DFT results

Al(C₂H₅)₂(acac) adsorbed on Al-terminated NiAl(100), acac: acetylacetonate by rev-vdW-DF2 (remark: this method missed its lab check) → adsorption energy (negative if bound) -3.22 eV, formation energy (against Al(s), CH4(g), H2O(g) and H2(g)) 3.01 eV
N₂O on chlorine-terminated monoclinic HfO₂(1̄11) with terminal and bridging Cl densities of 2.3 and 6.9 per nm², intact molecule, surface coverage 0.76 nm^-2 by HSE06-D3//r2SCAN+rVV10 (remark: not checked against measurements) → adsorption energy (negative if bound) -0.24 eV